DFT results

crystal & symmetry & system & functional & absorption coefficient α at λ = 193 nm from the HSE06 band structure [per μm] & electronic dielectric constant ε$_∞$ (HSE06, IPA) & HSE06 Abbe number \\
\hline
Tl3MoF6 & R-3 & wavelength: 193 & HSE06 with independent particles & 54.96 & 3.25 & 24.7 \\
silver tantalate & R-3c, rhombohedral & wavelength: 193 & HSE06 with independent particles & 66.31 & 4.95 & 20.4 \\